First-principles data

Crystal  Symmetry  Case  Theory  Computed VBM–CBM gap [eV]
Al5Ag2Ti  P4/mmm  -  r2SCAN  0.00
ordered SrMg0.5Zn0.5SbF  P-4m2  -  HSE06  1.63
SnRh2ZrSb2  P-4m2  -  r2SCAN+rVV10  0.00
Sn6HfO8  R-3  -  r2SCAN  2.14
RbSbTeO6  P-31c  -  r2SCAN  3.51
Ga2Ta6Ge9As  C2  -  r2SCAN  0.00
WSiO5  I4/m  -  HSE06  3.52
Sn18Hf29  R32  no spin  r2SCAN  0.00
Au2Cd2O7  Imma  -  HSE06  1.74
PdHfS2  P3m1  -  G0W0 with spin-orbit coupling  1.11
ZnMgSiO4  Pnma  -  HSE06  5.59
ordered CsIn0.5Al0.5F3  Fm-3m  -  HSEsol  5.40